Calculated properties

CdZn3S2Te2 in P-4m2, #115, arsenic substitutional on sulfur (As_S), 1 in 8; r2SCAN; ΔE_sub: 2.07 eV
zinc-blende InP in F-43m, B substituting for In, 1 in 16; r2SCAN; ΔE_sub: 1.54 eV
Y2Cu4AlGe3 in P-4m2, #115, indium substitutional on aluminum (In_Al), 1 in 4; MACE-MPA-0 (machine-learned potential); ΔE_sub: 0.67 eV
MgPd5 in R32, Ni substituting for Pd (next to 2 Mg and 10 Pd), 1 in 20; r2SCAN; ΔE_sub: 0.34 eV
Ti3Ir2In3 in P-62m, Mo substituting for Ti, 1 in 9; HSE06; ΔE_sub: 2.01 eV
CuGe3As4 in Pmn21, Sb substituting for As (site 1 of 3), 1 in 16; LDA (remark: doubtful: it includes the strain energy of another functional's geometry); ΔE_sub: 0.35 eV
delafossite LaCuO2 in R-3m, #166, lithium substitutional on copper (Li_Cu), 1 in 8; HSE06; ΔE_sub: -1.60 eV
In3GaPAs3 in P3m1, #156, tellurium substitutional on arsenic (Te_As) (next to 3 Ga and 1 In), 1 in 12; PBEsol (remark: doubtful); ΔE_sub: 0.33 eV